[ωB97M-V/C-PCM//B3LYP-D4] aqueous hydrolysis of the silicon–nitrogen bond by H2O in silicon nitride modeled as the SiF3-NHSiF3 cluster, 3 additional explicit water molecules, pure water, associative mechanism (remark: this method missed its lab check; in ωB97M-V/SMD it lies below a neighboring minimum, so is no barrier from that side): Gibbs free energy of the second transition state (H transfer) relative to the separated reactants at 25 °C = -9.0 kJ mol⁻¹
[ωB97M-V/C-PCM//B3LYP-D4] aqueous scission of the Si-Si bond in SiH2-Si by OH⁻ together with N(CH3)4⁺ on the edge of a 10-atom silicon cage terminated with H, a cluster model of Si (100), 1 M pre-complexed etchant, +3 explicit H2O, associative route (remark: this method missed its lab check; no saddle was found, so a constrained structure stands in for it): ΔG(TS2, Si–Si cleavage) vs. separated reactants at 25 °C = 19.9 kJ mol⁻¹